Simulation summary

PbSeO3 (space group #11), sheet, 1 layer thick / vdW-DF2 / EA: 2.9 eV
β-Ge3N4 (space group #176), (0001) face, thickness t = 4.6 Å / PBE0@PBE / EA: 5.1 eV
rock-salt RbF (space group Fm-3m), (001) surface, 17.2 Å film / DFT-PBE / EA: 0.8 eV
BiSb3Te6 (space group Cm), sheet, 2 layers / PBE+D3(BJ) / EA: 4.3 eV
Ca4PAsI2 (space group #12), (010) face, thickness t = 8.7 Å / DFT (LDA) / EA: 2.2 eV
Bi2Sb2SeTe5 (space group Pm), sheet, 1 layer / r2SCAN+D3(BJ) (remark: doubtful) / EA: 4.4 eV
BiSbSeTe2 (space group #12), sheet, 3-layer-thick film / HSE06@PBE / EA: 4.4 eV
orthorhombic CaCl2 (space group Pnnm), (010) surface, 13.0 Å film / HSE06@PBE / EA: 2.1 eV
Cd2ZnS3 (space group #156), (11-20) face, thickness t = 4.1 Å / PBE+D3(BJ) / EA: 3.8 eV
α-PbO2-type GeO2, (100) face, thickness t = 8.7 Å / DFT (LDA) / EA: 7.0 eV
Zn2SSe (space group #156), (11-20) face, thickness t = 5.8 Å / HSE06@PBE / EA: 3.2 eV
MgTiO3 (space group C2/m), (001) surface, 11.8 Å film / DFT (LDA) / EA: 6.1 eV
RbTlTe (space group #62), (010) face, thickness t = 5.1 Å / BLYP+D3(BJ) / EA: 0.6 eV
PtS2, sheet / DFT-PBEsol / EA: 4.6 eV
ScGaN2 (space group #156), (11-20) face, thickness t = 6.7 Å / DFT-PBE / EA: 2.1 eV
CdHgTe2 (space group #156), (11-20) face, thickness t = 6.9 Å / optB86b-vdW / EA: 4.0 eV
CdSiN2 (space group #160), (11-20) face, thickness t = 9.5 Å / SCAN / EA: 4.7 eV
Ga2AlAsSb2 (space group #44), (010) face, thickness t = 8.5 Å / revPBE / EA: 3.6 eV
Na2Au2TeSe (space group Amm2), (010) surface, 4.7 Å film / DFT-PBE / EA: 3.1 eV
Al3PAs2 (space group #9), (010) face, thickness t = 11.9 Å / SCAN / EA: 4.4 eV
B2AsSb (space group #156), (11-20) face, thickness t = 7.1 Å / PBEsol+D3(BJ) / EA: 4.2 eV
InAgTe2 (space group #113), (100) face, thickness t = 11.0 Å / DFT-PBE / EA: 4.7 eV
GaBAs2 (space group #160), (11-20) face, thickness t = 14.9 Å / DFT-PBE / EA: 4.4 eV
HfTiO4 (space group #13), (001) face, thickness t = 7.7 Å / DFT-PBE / EA: 3.8 eV
Sn4S5Se3 (space group #6), sheet, 2-layer-thick film / DFT-HSE06 (remark: doubtful) / EA: 5.0 eV
Bi3SbO2S4, sheet / SCAN (remark: doubtful) / EA: 3.5 eV
CdCl2 (space group #166), sheet, 1 layer thick / PBE+D3(BJ) / EA: 4.1 eV
LuTlPI (space group #160), sheet, 3-layer-thick film / DFT-PBEsol (remark: doubtful) / EA: 4.8 eV
InGaAsP (space group #26), (010) face, thickness t = 14.3 Å / DFT-PBE / EA: 4.1 eV
TiO2 (space group #62), (010) face, thickness t = 3.7 Å / DFT-PBE / EA: 4.5 eV [observed: TiO2 (rutile, P42/mnm): electron affinity 3.9 eV (approximate)]
WMoSTe3 (space group #8), sheet, 1 layer thick / PBE+D3(BJ) (remark: doubtful) / EA: 4.0 eV
GaPO4 (space group #20), (110) face, thickness t = 9.7 Å / HSE06@PBE / EA: 3.4 eV